| Crystal | System | Method | Remark | Result |
|---|---|---|---|---|
| near-interfacial V_O in an amorphous La2O3/SiO2 bilayer, both layers amorphous | layer: amorphous La2O3, distance from interface 1: 2.4 Å, bonded atoms: 3 La | HISS | one site in one model; not converged with the cell's size; a broken-symmetry spin state; the same calculation in HSE06 missed its lab check | effective correlation energy U (charge -1) 0.39 eV |
| O vacancy in the interfacial region between Al2O3 and the As-terminated In0.5Ga0.5As(001) substrate | 1.3 Å into the amorphous Al2O3 from interface 2, the lower As-terminated (001) face of In0.5Ga0.5As against Al2O3, at a site bonded to 3 Al | TASK | one site in one model; includes a wider rearrangement of the stack; not converged with the cell's size; a lower structure may be missing; the same calculation in HSE06 missed its lab check | effective correlation energy U (charge +1) -1.56 eV |
| a-In-Ga-Zn-O (In:Ga:Zn = 1:2:1) containing an O_i defect | site whose relaxed q = 0 state is a peroxy group, bonds in Å: first O to Ga 1.87 and Zn 2.22, second O to Zn 1.96 and In 2.15 | DD-PBE0 | a learned potential made the glass; not checked against measurements, and a related check on crystals missed; a single hole may be bound too weakly; one site in one model; includes a lasting rearrangement of the glass | effective correlation energy U -0.66 eV |
| interstitial O near the interface of amorphous Al2O3 on amorphous InGaZnO4 | 0.9 Å into the amorphous Al2O3 from interface 2, bonded to 2 O at charge +2, bonded to 3 Al at charge -2 | HSE06 | one site in one model; not converged with the cell's size; its depth differs with its charge; this method missed its lab check | effective correlation energy U (charge +1) 1.09 eV; effective correlation energy U (charge 0) 1.29 eV |
| near-interface carbon interstitial in SiO2/4H-SiC(1-100) | 0.6 Å from interface 2 on the a-SiO2 side, q = +2: 1 O + 1 Si neighbours, q = -2: 3 Si neighbours | TASK | one site in one model; includes a wider rearrangement of the stack; the same calculation in HSE06 missed its lab check | effective correlation energy U (charge 0) 2.62 eV |
| interstitial H in the HfSiO4/Si(001) interface region | 0.1 Å into the Si from interface 1, the upper (001) face of Si against HfSiO4, bonded to 1 O at charge +1, bonded to 1 Si at charge -1 | r²SCAN | one site in one model; includes a wider rearrangement of the stack; its rebonding leaves an atom further out short of a bond; not converged with the cell's size; its depth differs with its charge; the same calculation in HSE06 missed its lab check | effective correlation energy U (charge 0) -1.43 eV |
| a Si vacancy near the interface of Al2O3 on Si(001) | 3.0 Å into the Si from interface 2, the lower (001) face of Si against Al2O3, at a site bonded to 4 Si | TASK | one site in one model; includes a wider rearrangement of the stack; a broken-symmetry spin state; the same calculation in HSE06 missed its lab check | effective correlation energy U (charge -1) 0.25 eV |
| self-trapped holes (a peroxide at charge +2) in amorphous InGaZnO4 (cooled at 270 K/ps) | on atoms within a few Å of an O site at the top of the valence band, originally bonded to Zn at 1.94 Å, Zn at 1.99 Å, Zn at 2.00 Å, In at 2.22 Å | HSE06 | a learned potential made the glass; not checked against measurements, and a related check on crystals missed; a single hole may be bound too weakly; one site in one model; includes a lasting rearrangement of the glass | effective correlation energy U -0.57 eV |
| O_i near the SiO2/Al0.25Ga0.75N interface, both polar faces of Al0.25Ga0.75N | 2.4 Å into the Al0.25Ga0.75N from interface 2, the N face, (000-1), of Al0.25Ga0.75N against SiO2, bonded to 2 Al + 2 Ga at charge +2, bonded to 2 Al + 1 Ga at charge -2 | TASK | one site in one model; includes a wider rearrangement of the stack; not converged with the cell's size; an unsure charge correction; the same calculation in HSE06 missed its lab check | effective correlation energy U (charge -1) -1.08 eV |
| regular O atom (as a self-trapping site) near the interface of amorphous HfO2 on amorphous In3GaZn2O8 | layer: amorphous In3GaZn2O8, distance from interface 1: 1.3 Å, bonded atoms: 1 Hf + 2 In | HISS | one site in one model; the same calculation in HSE06 missed its lab check | effective correlation energy U (charge +1) -0.68 eV |
| interstitial O near the interface of Al2SiO5 on GaN(0001) | 0.0 Å into the amorphous Al2SiO5 from interface 2, the N face, (000-1), of GaN against Al2SiO5, bonded to 1 Al + 3 Ga at charge +2, bonded to 1 Ga + 2 Si at charge -2 | r²SCAN | one site in one model; includes a wider rearrangement of the stack; the defect moves or rebonds away from this site; its depth differs with its charge; the same calculation in HSE06 missed its lab check | effective correlation energy U (charge +1) -2.45 eV |
| a Si vacancy near the interface of Si3N4 on Si(001) | 2.5 Å into the Si from interface 1, at a site bonded to 4 Si | HSE06 | one site in one model; includes a wider rearrangement of the stack; the carrier is trapped on other atoms nearby; its rebonding leaves an atom further out short of a bond; not converged with the cell's size; this method missed its lab check | effective correlation energy U (charge 0) 0.22 eV; effective correlation energy U (charge -1) 0.35 eV |